Simulation summary

## γ-LiAlSiO4
r²SCAN shifted to the HSE06 gap results
onset of direct absorption at 1 per μm: 7.99 eV
calculated onset above band gap: 0.95 eV
onset of direct absorption at 10 per μm: 8.44 eV
direct absorption at 589 nm: 0.00 per μm
efficiency of an ideal solar cell 0.5 μm thick by direct absorption: 0.0 %